Compound; Case; Method; Remark; Total electron impact ionisation cross-section at 50 eV [Å²]; Total electron impact ionisation cross-section at 70 eV [Å²]; Total electron impact ionisation cross-section at 100 eV [Å²]; Total electron impact ionisation cross-section at 200 eV [Å²]; Total electron impact ionisation cross-section at 500 eV [Å²]; Total electron impact ionisation cross-section at 1000 eV [Å²]
gaseous CH2OMe; name: methoxymethyl radical; binary-encounter-Bethe (BEB) theory on Hartree-Fock orbitals with an ωB97M-V threshold; not checked against measurements; 6.25; 6.83; 6.81; 5.59; 3.36; 2.06
gaseous SiCl(NH3); name: amminechlorosilicon; binary-encounter-Bethe (BEB) theory on Hartree-Fock orbitals with an ωB97M-V threshold; not checked against measurements; 10.7; 10.7; 9.97; 7.45; 4.19; 2.49
gaseous Ru(dmae); name: (2-dimethylaminoethoxo)ruthenium; binary-encounter-Bethe (BEB) theory on Hartree-Fock orbitals with an ωB97M-V threshold; "not checked against measurements; Hartree-Fock's electronic state may differ from DFT's; a ground state's spin is unsure"; 20.2; 21.4; 21.1; 17.1; 10.2; 6.23
gaseous InMe(nBu); name: butyl(methyl)indium; binary-encounter-Bethe (BEB) theory on Hartree-Fock orbitals with an ωB97M-V threshold; not checked against measurements; 17.3; 18.3; 17.7; 14.1; 8.33; 5.08